## cubic germanium [No. 227], interstitial Co at the perfect screw dislocation, Burgers vector 1/2⟨110⟩, line along ⟨110⟩, core structure: glide set, reconstructed with a double period, one defect per 16.1 Å of line
HSE06 on r2SCAN geometries results
remark: the same calculation in r2SCAN missed its lab check in Si; an electronic state is unsure
binding energy to the dislocation (positive if they attract, Fermi level 0.17 eV above the valence band): 0.10 eV
binding energy to the dislocation (positive if they attract, Fermi level 0.42 eV above the valence band): 0.26 eV

## bare monoclinic HfO2(-111), Ti atom (in Cl3Ti; bonded to 3 Cl, and to 2 O of the surface) of the adsorbed product of the step TiCl3* → TiCl2* + Cl* (earlier: TiCl4 dissociates at its bond to Cl), coverage 0.76 per nm²
r2SCAN on r2SCAN+rVV10 geometries results
remark: the product may have lower forms; less sure, as electrons probably drifted into a level that the hole pulls down
Bader charge of Ti (with the core hole, counting its charge): 1.87 e
adsorbate's gain of Bader electrons with the core hole (which overstates the charge transfer): 0.70

## In-Ga-Zn oxide (amorphous, 1:1:2 metal atomic ratio), O atom (bonded to 2 Ga and 1 Zn; 2.82 Å from the defect) at an O vacancy holding one H (charge +1; as H on metal; the missing O was bonded to 2 Ga and 1 Zn; nearest metals Ga at 1.8 Å, Zn at 2.2 Å, Ga at 2.9 Å, Zn at 3.1 Å and Zn at 3.2 Å)
LAK on r2SCAN geometries results
remark: such values missed their lab check; a learned potential made the glass; includes a lasting rearrangement of the glass
quadrupole coupling C_Q of ¹⁷O: 5.18 MHz

## a Si vacancy near the interface of Si2N2O on Si(001), 0.9 Å into the Si from interface 2, at a site bonded to 1 N + 1 O + 2 Si
TASK results
remark: one site in one model; one charge is only metastable; its rebonding leaves an atom further out short of a bond; the same calculation in HSE06 missed its lab check
transition level above valence band of Si (+2/+1): -0.49 eV

## wurtzite gallium nitride, F–Sc complex (F$_{\mathrm{i}}$–Sc$_{\mathrm{Ga}}$), net charge 0, electron spin 1/2, roughly Cs local symmetry
PBEsol on HSE06 geometries results
remark: this charge is never the stable one
net spin on all the F atoms: 0.09 electrons
net spin on all the Ga atoms: 0.01 electrons
net spin on all the N atoms: 0.91 electrons
net spin on all the Sc atoms: 0.00 electrons

## Al$_{2}$O$_{3}$/Al$_{0.25}$Ga$_{0.75}$N(0001) interface, Ga atom (bonded to 3 N at 1.97 to 2.02 Å; 1.9 Å from the defect's centre; 3.4 Å into the Al0.25Ga0.75N from the interface at the Ga face (0001) of Al0.25Ga0.75N) at an N vacancy (charge 0; spin moment 1 μB; 4.0 Å into the Al0.25Ga0.75N from the interface at the Ga face (0001) of Al0.25Ga0.75N) in a stack
PBEsol ΔSCF on HSE06 geometries results
remark: atoms' shifts narrowly missed their lab check; one small model of the interface; the glass has partly ordered; the mean of any spin-split line
core-level Ga 2p binding-energy shift (relative to the mean line inside the Al0.25Ga0.75N without the defect): -0.27 eV

## amorphous InGaZnO$_{4}$ slab bearing 6.9 OH per square nanometer of surface, band of the In-O stretch of O bonded to two Ga and In (mixed with the Ga-O stretch of O bonded to two Ga and In; skeletal bend at Ga bonded to five O; one mode per cell) at the reacting site before the step O-GaMe2* + H2O → O-GaMe(OH)* + CH4 (earlier: GaMe3 binds at O-H and loses Me as CH4), cell covering 1.2 square nanometres
rev-vdW-DF2 results
remark: one small patch, and a learned potential made the glass
mean length of the stretching bonds: 2.081 Å

## hexagonal niobium disilicide [No. 180], Al diffusion by exchange with a vacancy, Si-site substitutional–vacancy pair, vacancy also on the Si site
r2SCAN results
remark: not checked against measurements
solute-vacancy binding energy (positive if they attract): -0.02 eV

## clean C54-TiSi$_{2}$(001), N atom (in C3H8N; bonded to 2 C, and to Ti of the surface) of reacted Ti(NEtMe)4 (split into C9H24N3Ti (on Si and Ti) and C3H8N (on Ti)), adsorbed at an areal density of 0.64/nm²
r2SCAN ΔSCF on r2SCAN+rVV10 geometries results
remark: its lab check passed, but had no case like this; the thin slab distorts; the surface is metastable, as it has a lower form; other products may be lower
core-level N 1s binding energy (from the Fermi level, calibrated to one measured line): 397.52 eV

## Si$_{0.5}$Ge$_{0.5}$(100)-(2×1) slab with every dimer atom bonded to a single Cl, etch step (*Si)SiCl3 + H(g) → *Si• + SiHCl3(g) (H• breaking the last Si-Si back bond; once the site has reacted with 2 Cl2), Si site with initial bonds d(Si–Cl) = 2.05, 2.06 and 2.06 Å, d(Si–Si) = 2.46 Å, A$_{cell}$ = 1.22 nm²
HSE06-D3(BJ)//r2SCAN+rVV10 with a ωB97M-V cluster correction results
remark: not checked against measurements; includes the strain of a crowded layer; one random arrangement of the alloy
adsorption energy before reaction (negative if bound): 0.03 eV

## zinc-blende ZnS(110) with one H$_{2}$S per top-layer Zn, one third dissociated to SH + H, In atom (in C2H6In; bonded to 2 C, and to 2 S of the surface) of the adsorbed product of the step S-H* + InMe3 → S-InMe2* + CH4, adsorbed at an areal density of 0.82/nm²
PBEsol ΔSCF on r2SCAN+rVV10 geometries results
remark: not checked against measurements; the surface is metastable, as it has a lower form; the product may have lower forms
core-level In 3d5/2 binding-energy shift (relative to In bonded to 3 C in gaseous InMe3): -1.15 eV

## reaction Rh(MeCp)(chd)* → Rh(cyclo[C(CH2)CHCHCHCH])(chd)* + H* on Rh(111) precovered with 10.2 H per nm², 1.57 nm² cell, chd: 1,3-cyclohexadiene
harmonic transition-state theory on r2SCAN+rVV10//rev-vdW-DF2 results
remark: the same calculation in rev-vdW-DF2 missed its lab check on clean surfaces' barriers; any barrier to entering the layer is left out; the slab's lower magnetic state isn't used; may be too fast, as any rise to the separated fragments isn't counted
log10 of the reaction probability per collision from the gas (300 °C, if the layer doesn't block it): 0.0

## overall reaction MoCl$_{5}$(g) + (5/4) SiH$_{4}$(g) → Mo(s) + (5/4) SiCl$_{4}$(g) + (5/2) H$_{2}$(g)
optB88-vdW//rev-vdW-DF2 results
remark: this method missed its lab check, putting depositions too far uphill
electronic reaction energy: -3.05 eV
reaction free energy with each gas at 1 bar (200 °C): -3.71 eV
reaction free energy with each gas at 1 bar (300 °C): -3.84 eV
reaction free energy with each gas at 1 bar (400 °C): -3.96 eV

## c-boron nitride, vacancy–Y complex (V$_{\mathrm{B}}$–Y$_{\mathrm{B}}$), most stable configuration on the diffusion path
HSE06 results
remark: not checked against measurements
lowest principal value of the elastic dipole (positive if it expands the crystal) (charge -3, Fermi level at the valence band top): 25.1 eV
middle principal value of the elastic dipole (positive if it expands the crystal) (charge -3, Fermi level at the valence band top): 57.9 eV
highest principal value of the elastic dipole (positive if it expands the crystal) (charge -3, Fermi level at the valence band top): 69.6 eV

## formation of WO$_{2}$Cl and SiCl$_{4}$ from WO$_{2}$Cl$_{2}$ and SiCl$_{3}$ via gas-phase abstraction
transition-state theory with Eckart tunneling on r2SCAN-D4//ωB97X-D3(BJ) results
remark: not checked against measurements; strong spin-orbit coupling is left out
log10 of the rate constant in cm³ molecule⁻¹ s⁻¹ (100 °C, high-pressure limit): -18.3
log10 of the rate constant in cm³ molecule⁻¹ s⁻¹ (200 °C, high-pressure limit): -17.7
log10 of the rate constant in cm³ molecule⁻¹ s⁻¹ (300 °C, high-pressure limit): -17.3
log10 of the rate constant in cm³ molecule⁻¹ s⁻¹ (400 °C, high-pressure limit): -17.0

## oxidation by aqueous HO$_{2}$⁻ of the Si–H bond in silicon modeled as a Si(SiH$_{3}$)$_{3}$–H cluster, +1 explicit H2O, [etchant] = 1 M, multi-step oxidation mechanism
ωB97M-V/C-PCM//B3LYP-D4 results
remark: this method missed its lab check; probably too high, as this functional overestimates saddles with a long O-O bond; with so few waters the separated reactants lie too high, so the etchant seems too reactive
Gibbs energy of the second transition state relative to the separated reactants (H-O forms, Si-H breaks and O-O breaks, 25 °C): 69.4 kJ/mol